Computed values

α-cristobalite SiO2(101) with 4.9 single silanols per nm², band of the Si-O stretch of O bonded to In and Si (one mode per cell) at the reacting site before the step In-O-H* + HfCl4 → In-O-HfCl3* + HCl (earlier: InMe3 binds at O-H and loses Me as CH4, then H2O replaces the grafted group's Me with OH, releasing CH4 (twice)), 1.6 nm² cell by GGA-PBEsol => mean length of the bonds involved in the stretch 1.601 Å
bare Ru(0001), band of the symmetric C-H stretch of CH2 bonded to C and three Ru (one mode per cell) at the reacting site before the step Et* → CH2=CH2* + H* (earlier: Et is adsorbed alone), 1.0 nm² cell by rev-vdW-DF2 => mean length of the bonds involved in the stretch 1.161 Å
hydroxylated (1̄11) surface of monoclinic HfO₂ with 2.3 terminal OH/nm² and 2.3 bridging OH/nm², band of the Hf-O stretch of O bonded to three Hf and Si (one mode per cell) at the reacting site after the step O-H* + SiCl4 → O-SiCl3* + HCl, computational cell 1.3 nm² in area by r2SCAN+rVV10 (remark: the product may have lower forms) => mean length of the bonds involved in the stretch 2.312 Å, Cartesian harmonic force constant k coupling the two atoms along their bond 0.0 eV/Å²
bare Ir(111), band of the antisymmetric Co-C stretch of CH bonded to two C and Co (2 modes per cell) at the reacting site after the step CoCp(CO)2 → Co(C5H5)(CO)* + CO*, 1.0 nm² cell by r2SCAN+rVV10 (remark: the product may have lower forms) => mean length of the bonds involved in the stretch 2.076 Å, Cartesian harmonic force constant k coupling the two atoms along their bond 4.9 eV/Å², contribution of the assigned motion to the band 68 %